DFT results

2H-WS2 (P63/mmc), N on S's site next to Ta on W's site, 2H polytype, at the measured lattice, charge 0, atom: W with 1 N at 2.00 Å and 5 S at 2.40 to 2.43 Å, 2.0 Å from the defect; r2SCAN ΔSCF (remark: such values missed their lab check, which had only other elements); W 4f BE shift vs. pristine crystal -0.16 eV; initial-state term of ΔEB(W 4f) (defective minus perfect crystal) -0.12 eV; ΔEB(W 4f) due to final-state effects (vs. the pristine host) -0.04 eV